First-principles data

diamond cubic Si (Fd-3m), Ir on Si's site, charge 0, spin 1/2, about C3v symmetry, nucleus: Si with 1 Ir at 2.31 Å and 3 Si at 2.35 to 2.39 Å, 2.31 Å from the atom with the most spin, mean of 3 alike | PBEsol on HSE06 geometries | integrated spin magnetization in the atom's Voronoi volume: 0.040 electrons